In2NAs (space group R3m, #160), with -2% equibiaxial strain parallel to (0001) in the ordered crystal's frame
functional: DFT (r2SCAN)
density of states within about 0.4 eV of the Fermi energy: 0.154 states/eV per atom

orthorhombic palladium monogermanide, neutral germanium interstitial (Ge_i), 32-atom supercell
functional: DFT (PBEsol)
density of states within about 0.4 eV of the Fermi energy: 0.318 states/eV per atom

SnGe5 (space group C2/m)
functional: DFT (r2SCAN)
density of states within about 0.4 eV of the Fermi energy: 0.045 states/eV per atom

CoFe (space group Cmmm, #65), neutral iron-on-cobalt antisite (Fe_Co), 32-atom supercell
functional: DFT (PBEsol)
density of states within about 0.4 eV of the Fermi energy: 0.876 states/eV per atom
spin polarization near E_F: -56.27 %
total spin moment m_s of the cell: 70.33 Bohr magnetons
maximum spin magnetic moment on a single atom: 2.594 Bohr magnetons